| formula | space group | system | functional | remark | result | expt. |
|---|---|---|---|---|---|---|
| Hf3TaSiGe | Aem2 | - | optB86b-vdW | doubtful: it includes the strain energy of another functional's geometry | relative energy E_rel (reference: C2 ordering) -2.519 meV per atom | - |
| Sr3AsClBr2 | P4/mmm | - | r2SCAN meta-GGA | - | formation energy per atom -2.24 eV atom⁻¹ | - |
| MgZnSiAl2 | I4mm | - | HSEsol | - | electronic DOS in a window of about ±0.2 eV centered on the Fermi energy 0.268 states/eV per atom | - |
| Cu2C2N2SeS | Pm | - | HSE06 hybrid DFT | - | computed min. direct gap 3.231 eV; hole effective mass m_h* harmonically averaged over directions 0.543 mₑ | - |
| Mg2CdS2Te | Cmc2_1 | +4.5% isotropic strain within the (001) plane | DFT (PBEsol) | - | computed min. direct gap 1.882 eV | - |
| C14H24Si2 | C2/m | at p = 1 GPa | r2SCAN+D3(BJ) | doubtful | hole effective mass m_h* harmonically averaged over directions 2.381 mₑ | - |
| Ga2AlPS3 | Cm | - | evGW@r2SCAN | - | computed min. direct gap 3.016 eV | - |
| InBi | P4/nmm | +2.4% isotropic strain within the (110) plane | HSE06 hybrid DFT | - | computed band gap E_g 0.00 eV | - |
| HgIn4As4Se | R3m | - | HSE06 hybrid DFT | doubtful: it includes the strain energy of another functional's geometry | formation energy per atom -0.37 eV atom⁻¹ | - |
| C7F5N | Pc | - | r2SCAN+D3(BJ) | doubtful | effective mass of electrons 5.63 mₑ | - |
| Pb2CdSnTe4 | R3m | at 0.5 GPa | HSE06 hybrid DFT | - | ΔV/V -1.023 % | - |
| Ni3AuSn2 | P3m1 | - | rSCAN | doubtful: it includes the strain energy of another functional's geometry | total energy minus that of the P6/mmm configuration in which 67% of pairs are unlike -20.30 meV per atom | - |
| W2Ru7Co | P3m1 | - | BLYP | - | electronic DOS in a window of about ±0.2 eV centered on the Fermi energy 0.911 states/eV per atom; degree of spin polarisation around E_F -2.83 %; largest atomic spin magnetic moment 0.581 μB | - |
| ordered K1.5Rb1.5H2F | C2 | - | r2SCAN+D4+SOC | - | effective mass of electrons 0.65 mₑ | - |
| Nb3Co4Ge4 | Immm | - | optB86b-vdW | - | computed band gap E_g 0.00 eV | - |
| C6H15N3O7 | P2_1 | - | r2SCAN+D3(BJ) | - | maximum distance from H to its first-shell neighbors 1.091 Å | - |
| Ti3Pt2NiSi3 | P3m1 | - | r2SCAN meta-GGA | - | formation energy per atom -0.96 eV atom⁻¹ | - |
| SnHfMoS6 | P3m1 | at 2 GPa | HSE06 hybrid DFT | - | computed band gap E_g 0.00 eV | - |
| Y2C3 | I-43d | +1.6% uniaxial strain along [001] | TM | - | electronic DOS in a window of about ±0.4 eV centered on the Fermi energy 0.348 states/eV per atom | - |
| ordered ScSb2O4Br0.5Cl0.5 | I4/mmm | - | r2SCAN meta-GGA | - | mass density 5.663 g/cc; ⟨d_NN⟩ 2.297 Å; unit cell dimension a 5.217 Å; cell parameter along the c axis 17.68 Å; average Sc-site bond length (8 nearest neighbors) 2.253 Å | - |
| BaGe4O9 | P321 | +1.6% biaxial strain in the (11-20) plane | HSE06 hybrid DFT | - | computed min. direct gap 5.118 eV | - |
| Hf6Zn4InPb | I4/mmm | +2% biaxial strain in the (001) plane | r2SCAN meta-GGA | - | electronic DOS in a window of about ±0.4 eV centered on the Fermi energy 0.701 states/eV per atom; average of the two in-plane principal stresses (tension taken as positive) 2.515 GPa | - |
| CePt2Zn3 | P6/mmm | - | MACE-MPA-0 (machine-learned potential) | without LO-TO splitting | top zone-centre optical mode 217 cm⁻¹ | - |
| ordered ZnSn0.5Si0.5O3 | R3 | - | DFT-LDA | doubtful: it includes the strain energy of another functional's geometry | formation energy per atom -2.13 eV atom⁻¹ | - |
| Ti5Pb3 | P6_3/mcm | -1.2% [0001] uniaxial strain | r2SCAN meta-GGA | - | electronic DOS in a window of about ±0.4 eV centered on the Fermi energy 0.939 states/eV per atom; E_strained − E_unstrained 1.872 meV per atom; uniaxial stress σ (positive in tension) -2.217 GPa | - |
| C12H16Cl2AuN4O2 | P-1 | - | r2SCAN+D3(BJ) | doubtful: a missing or small moment may come from starting with too little spin, or none | formation energy per atom -0.20 eV atom⁻¹ | - |
| Cu5In2 | Cccm | in the unit cell of Ag5In2 | r2SCAN+rVV10 | doubtful: a control may not isolate what it is meant to, or may not be quite as described | electronic DOS in a window of about ±0.4 eV centered on the Fermi energy 0.349 states/eV per atom | - |
| Ag3AuCd2O8 | P-1 | -3.6% isotropic strain within the (010) plane | r2SCAN meta-GGA | - | maximum distance from Ag to its first-shell neighbors 2.019 Å; (010) out-of-plane strain 3.903 % | - |
| PuSb | P4/mmm | - | TM | - | formation energy per atom -0.87 eV atom⁻¹ | PuSb (Fm-3m): formation enthalpy = -150 kJ/mol (298 K) |
| MoBiF6 | R-3 | - | MGGAC | - | largest atomic spin magnetic moment 2.612 μB | - |
| Sc2Ti2O7 | Fd-3m | - | SevenNet-l3i5 (machine-learned potential) | - | Hill shear modulus 88.18 GPa; isotropic Young's modulus in the Voigt–Reuss–Hill (VRH) scheme 229.8 GPa; C11 361.2 GPa; C12 111.5 GPa; C44 69.67 GPa; isotropic Poisson ratio (VRH) 0.303 | - |
| TaCu6Al5 | Cmmm | - | LDA (VWN) | - | electronic DOS in a window of about ±0.4 eV centered on the Fermi energy 0.394 states/eV per atom | - |